Mn4Sb2Sn2O13 (P1)
functional: PBE+U
cell length a: 7.337 Å
b-axis length: 7.390 Å
cell parameter along the c axis: 7.390 Å

tetragonal HfGeO4 (#115)
functional: RPBE
calculated smallest direct gap: 0.929 eV

tetragonal AgBiO2 (silver bismuth oxide) (#99)
functional: PBE+D3(BJ)
cell volume per atom: 15.1 Å³ per atom

hexagonal Pd2Ge (#189), (0001) biaxial strain, ε = +1.5%
functional: DFT (PBEsol)
D(E) averaged from about 0.2 eV below to about 0.2 eV above EF: 0.223 states/eV per atom
strain energy per atom: 1.180 meV per atom
mean in-plane stress σ∥ (positive = tensile): 0.996 GPa